DFT results

the gas-phase reaction TiF(OH)3 → Ti(OH)3 + F by PBE0-D3(BJ) => Ti-F internuclear distance to the outgoing ligand in the undissociated reactant 1.770 angstrom, total Mayer-Wiberg bond order to the leaving ligand 0.81, relaxed force constant of the breaking bond 413 N/m, sum of Bader atomic charges over the leaving ligand in the reactant -0.67 e, vertical electronic dissociation energy (unrelaxed fragments) 594 kJ/mol